formula; symmetry; system; method; remark; result; measured
CaEuHN; R-3m; -; BEEF-vdW; the magnetic order is undecided; "largest atomic moment 6.63 μB; magnetisation 1.19 T; lead of parallel spins over the best other order 0.0 meV per magnetic atom"; -
BiNaS2; I41/amd; -; HSE06 with spin-orbit coupling; -; "excess of the least direct gap over the band gap by HSE06 with spin-orbit coupling 0.00 eV; narrowing of HSE06's band gap by spin-orbit coupling 0.96 eV"; -
Bi2K3Sc; Ibam; -; HSE06; -; calculated band gap 1.1 eV; -
Ba4Mn2Nb2O11; C2/m; -; r2SCAN+U; -; formation energy -3.0 eV per atom; -
NbO6Rb3; P1; -; r2SCAN; -; calculated least direct gap 3.52 eV; -
TcOCl2·2H2O; C2/m; -; r2SCAN+rVV10; the magnetic order is undecided; "largest atomic moment 0.25 μB; magnetisation 0.04 T; size of the spin polarisation at Fermi level 6 %; lead of parallel spins over the best other order 3 meV per magnetic atom"; -
MnOs2O6; P312; -; r2SCAN+U; -; volume 10 Å³ per atom; -
EuPdZn; Pnma; -; r2SCAN; -; "largest atomic moment 6.79 μB; magnetisation 1.31 T; size of the spin polarisation at Fermi level 41 %; lead of parallel spins over the best other order 7 meV per magnetic atom"; -
CrO3; R3m; -; PBE; -; calculated band gap 1.2 eV; CrO3 (Ama2): optical gap = 2.0 eV
NiTe6Zr3; P-1; -; r2SCAN; -; formation energy -0.9 eV per atom; -
Ca2LuO6Sb; R3; -; r2SCANh; -; calculated band gap 5.3 eV; -
GaPtTi; P63/mmc; -; PBE; -; "shear modulus 53.5 GPa; Young's modulus 145 GPa"; -
Li2N2Si; I-42d; -; evGW0 from r2SCAN; -; least direct gap by evGW0 6.25 eV; -
half-Heusler CuMgSb; -; -; r2SCAN; -; formation energy -0.3 eV per atom; -
WP2; Cmc21; -; r2SCAN; -; "density 9.20 g/cm³; cohesive energy 5.32 eV/atom; states at Fermi level 0.18 per eV per atom"; density = 9.17 g/cm³ (MoP2 type)
CrFeO7V; Pm; -; PBE; -; formation energy -1.8 eV per atom; -
K2MgSn; P63/mmc; -; PBE; -; magnetic moment 0.0 μB per atom; -
F3HeNi; Fm-3m; -; r2SCAN+U; -; formation energy -1.4 eV per atom; -
KZnSb2; P4/nmm; -; PBE; -; formation energy -0.2 eV per atom; -
GdPt2Si2; P4/nmm; -; PBE; -; magnetic moment 0.0 μB per atom; -
CrO6RuSr2; Cmc21; transition: Curie; r2SCAN linear response, Monte Carlo; -; Curie temperature by linear response 640 K; -
InNi2Ta2; P4/mbm; -; r2SCAN; -; formation energy -0.2 eV per atom; -
Lu2InAl2; P4/mbm; -; r2SCAN; -; magnetic moment 0.0 μB per atom; -
CuHfPt; Cmcm; -; r2SCAN; -; "density 14.72 g/cm³; cohesive energy 6.14 eV/atom; states at Fermi level 0.358 per eV per atom"; -
CuEu2LiSb2; P-6m2; -; r2SCAN; -; "shear modulus 35.1 GPa; Young's modulus 84 GPa"; -
I3KSn; Pnma; -; HSE06; -; "calculated least direct gap 2.85 eV; calculated band gap with spin-orbit coupling 2.53 eV"; -
SrLuCuS3; Cmcm; -; HSEsol; -; formation energy -1.9 eV per atom; -
MgMnO4V; Imma; -; r2SCAN; -; formation energy -2.6 eV per atom; -
Ca7P2U; R-3m; -; r2SCAN; -; "largest atomic moment 2.13 μB; magnetisation 0.00 T; size of the spin polarisation at Fermi level 0.0 %; lead of parallel spins over the best other order -53 meV per magnetic atom"; -
P2Ru; Cmc21; -; PBE; -; formation energy -0.3 eV per atom; -
Bi2C4K; P21/m; -; r2SCAN+rVV10; -; magnetic moment 0.0 μB per atom; -
tetragonal GaMnPt2; -; -; r2SCAN; -; "largest atomic moment 3.99 μB; magnetisation 0.87 T; size of the spin polarisation at Fermi level 18 %; lead of parallel spins over the best other order 51 meV per magnetic atom"; -